Computed values

r2SCAN+rVV10 run on Rb2BaAu3Sb3 (P63/mcm) finished: mean atomic volume = 32.2 Å³/atom
Boltzmann equation in r2SCAN, with K's mass set to 85.5 run on potassium metagallate (Pna21, orthorhombic), temperature: 300, mass of: K, mass: 85.5 finished: directionally averaged κL at 300 K from the r2SCAN phonon BTE with one element's mass altered = 1.57 W/(m K), phonon thermal conductivity κph in the highest-κ direction at 300 K, from the Boltzmann equation with r2SCAN and a modified mass for one element = 1.96 W/(m K), lowest directional κL at 300 K (r2SCAN, phonon BTE, mass of one element altered) = 1.27 W/(m K), ratio of κph along the most conductive direction to that along the least conductive at 300 K with one element assigned a different mass (Boltzmann transport, r²SCAN meta-GGA) = 1.54, direction-averaged κL at 300 K without isotope scattering (r2SCAN phonon BTE, modified atomic mass for one element) = 1.58 W/(m K), average phonon linewidth-to-frequency ratio at 300 K from the r2SCAN Boltzmann transport equation with the mass of one element modified = 5.7 %
an optimally tuned hybrid (PBE-based) run on LuGaGeO5 (Pbam, orthorhombic) finished: tuned SR EXX fraction = 27.4 %, Wannier function spread (tuning orbital) = 1.10 Å²
r2SCAN+rVV10 run on Pd4AuTl3Se2 (I4/mmm) finished: mean atomic volume = 20.6 Å³/atom
rev-vdW-DF2 run on AuGaCl4 (I4/mcm, tetragonal) finished: ΔEf = -0.60 eV atom⁻¹
r2SCAN run on ZrAuIn2 (P4/mmm) finished: ΔEf = -0.45 eV atom⁻¹
HSE06 run on RbAsF4 (C2/c, monoclinic) finished: calculated band-gap energy = 4.55 eV
PBEsol run on YThB2N2 (Amm2, orthorhombic) finished: bulk resistivity at room temperature = 9.4 μΩ·cm